First-principles data

Within SCAN, RbLi2TeF [P4/mmm] is found to have a calculated energy gap of 1.98 eV.

Nb8Ag [I4/mmm] (+1% biaxial strain in the (001) plane) was studied in r²SCAN+SOC, where its calculated energy gap equals 0.00 eV.

Within PBEsol+D3(BJ)-ATM+SOC, rutile SnO2 [P42/mnm] (+1.5% biaxial strain in the (100) plane, other dimensions held) is found to have a calculated energy gap of 0.71 eV. Experimentally, unstrained SnO2 (tetragonal, P42/mnm) has a band gap of 3.6 eV.

Within r²SCAN-L, V4InC2As [P-6m2] is found to have a calculated energy gap of 0.00 eV.

Within HSE12s, L12 Ni3Fe [Pm-3m] is found to have a calculated energy gap of 0.00 eV.

Fe2Ga2S5 [P-3m1] (-1.2% uniaxial strain along [11-20]) was studied in rMS-RPBEl (remark: not the ground state), where its calculated energy gap equals 0.00 eV.

BaIr2Ni [R-3m] was studied in PBEsol+DMFT, where its calculated energy gap equals 0.00 eV.

ZrTi2S2Se4 [P3m1] was studied in LDA, where its calculated energy gap equals 0.00 eV.